{"formula": "HfZrPd12In2", "sg": "I4/mmm", "xc": "MACE-MPA-0 (machine-learned potential)", "Voigt–Reuss–Hill shear modulus [GPa]": 66.28, "Hill-averaged Young's modulus [GPa]": 174.0, "single-crystal elastic constant C11 [GPa]": 259.9, "single-crystal elastic constant C12 [GPa]": 86.76, "single-crystal elastic constant C13 [GPa]": 119.8, "single-crystal elastic constant C33 [GPa]": 222.7}